ScZrRuIn in P4mm
functional: r2SCAN
unit-cell edge length a: 3.247 Å
c: 7.395 Å

CsBr3 (cesium tribromide) in Pnma, Se_Br (4-fold site), 1 of 24 replaced
functional: HSE06
remark: doubtful
unit-cell edge length a: 10.21 Å
volumetric strain based on volume per atom: 0.925 %

Ti4CN3 in Cmmm
functional: r2SCAN
unit-cell edge length a: 6.028 Å
b-axis length: 8.531 Å
c: 3.011 Å

ordered Mg0.75Hg0.25S in Pmn21, As_S (site 1 of 3), 1 of 16 replaced
functional: r2SCAN
unit-cell edge length a: 8.202 Å
b-axis length: 7.051 Å
c: 6.574 Å
⟨d⟩ from the doped site to its 4 NNs: 2.604 Å
volumetric strain based on volume per atom: 1.267 %

CrZrCN in R3m, Hf substituting for Zr, 14.3% Hf
functional: r2SCAN
remark: not the ground state
unit-cell edge length a: 3.185 Å
c: 14.85 Å
⟨d⟩ from the doped site to its 6 NNs: 2.246 Å
volumetric strain based on volume per atom: -0.314 %

RhSbO4 in I41md
functional: r2SCAN
unit-cell edge length a: 6.553 Å
c: 6.245 Å
density ρ: 7.150 g/cm3
average nearest-neighbor distance ⟨dNN⟩: 1.984 Å
separation of the closest pair of atoms: 1.966 Å

SrMgAgZn in R3m
functional: r2SCAN
unit-cell edge length a: 4.689 Å
c: 16.36 Å
density ρ: 4.562 g/cm3
average nearest-neighbor distance ⟨dNN⟩: 2.849 Å
separation of the closest pair of atoms: 2.737 Å

In4AlP4As in Imm2, Zn substituting for In (site 3 of 4), 1 in 12
functional: r2SCAN
unit-cell edge length a: 4.083 Å
b-axis length: 4.126 Å
c: 29.32 Å
⟨d⟩ from the doped site to its 4 NNs: 2.389 Å
volumetric strain based on volume per atom: -1.699 %